Computed values

mBEEF run on stibnite (antimony(III) sulfide), (100) in-plane biaxial strain of +0.75% finished: computed E_gap = 1.51 eV; vs experimental value: unstrained Sb2S3 (Pnma): band gap 1.7 eV (0 K)
PET-OMat-S (machine-learned potential) run on Ti5Mo4Ni in P4/mmm finished: formation energy from the elements = -0.13 eV per atom
HSE06 hybrid DFT run on ordered Sr0.5Ca0.5Se2 in Imma (remark: doubtful: it includes the strain energy of another functional's geometry) finished: formation energy from the elements = -1.34 eV per atom
HSE06 hybrid DFT run on Nb1 Re1 Se8 Ta2 in Pmm2 finished: computed E_gap = 0.00 eV
rev-vdW-DF2 run on cyclohexasulfur (elemental sulfur), at 1 GPa finished: m_h* (harmonic average over directions) = 1.940 m0
r2SCAN meta-GGA run on alpha-boric oxide in P3_121, -3% [0001] uniaxial strain finished: average transverse strain = 0.189 %
revPBE0 run on C2H9N4O4P in Cc, at 2 GPa finished: computed direct gap E_g,dir = 7.319 eV
DFT (PBEsol) run on Pt2 Si6 Ti1 in P-3m1 finished: formation energy from the elements = -0.42 eV per atom
PBEsol+D3(BJ) run on Hg2 S1 Se2 Zn1 in P3m1, at 6 GPa finished: density of electronic states g(E) within roughly 0.2 eV on either side of the Fermi level = 0.405 states/eV per atom
PET-OMat-S (machine-learned potential) run on Co1 P2 Pd1 Zr4 in Pm (remark: without LO-TO splitting) finished: ω_max(Γ) = 334 cm^-1
DFT-LDA run on Co3 Ge1 Si2 Ti3 in P-6, uniaxially strained by +3% along [0001], zero transverse strain finished: density of electronic states g(E) within roughly 0.2 eV on either side of the Fermi level = 0.734 states/eV per atom
DFT-LDA run on TaNiAgAl in F-43m finished: computed E_gap = 0.00 eV
DFT (PBEsol) run on In3 S4 in Cmmm (remark: without LO-TO splitting) finished: ω_max(Γ) = 282 cm^-1
r2SCAN meta-GGA run on ordered RbMo0.5W0.5Cl6 in R-3m, (0001) in-plane biaxial strain of +4.5% finished: atomic volume = 30.3 Å³ per atom
r2SCAN meta-GGA run on IrRh2Pt12 in I4/m, at 10 GPa finished: volume strain ε_V = -3.229 %
r2SCAN meta-GGA run on Ag1 K1 O2 Zn1 in C2/m finished: atomic volume = 15.5 Å³ per atom
r2SCAN meta-GGA run on C2 Nb3 P2 Zr1 in P3m1 finished: density of electronic states g(E) within roughly 0.2 eV on either side of the Fermi level = 0.246 states/eV per atom
DD-PBE0 run on ordered KBr0.8I0.2 in C2/m finished: computed E_gap = 6.55 eV
r2SCAN+rVV10 run on Co5CuAl4 in P4/mmm, at 2.5 GPa finished: density of electronic states g(E) within roughly 0.2 eV on either side of the Fermi level = 0.566 states/eV per atom, spin polarisation of the electronic states near the Fermi level = -53.99 %, maximum site-projected spin moment = 1.020 μ_B
r2SCAN meta-GGA run on Ba1 In1 in I4/mmm finished: atomic volume = 37.5 Å³ per atom
HSE06 hybrid DFT run on Bi2 Sb1 Ti3 in Cmcm (remark: doubtful: it includes the strain energy of another functional's geometry) finished: formation energy from the elements = -0.31 eV per atom
PET-OMat-S (machine-learned potential) run on chalcopyrite cadmium tin diarsenide, (001) in-plane biaxial strain of +3% finished: E_strain = 9.477 meV per atom, average in-plane stress (σ_xx + σ_yy)/2 (tensile > 0) = 1.782 GPa
PET-OMAD-S (machine-learned potential) run on Pt1 Sb1 Se1 in P2_13 finished: speed of sound (longitudinal, polycrystalline) = 3.776 km s⁻¹, polycrystalline transverse sound velocity = 1.811 km s⁻¹, θ_D from elastic constants = 219.2 K
DFT-LDA run on Y4PtTe3 in Cmmm finished: density of electronic states g(E) within roughly 0.2 eV on either side of the Fermi level = 0.578 states/eV per atom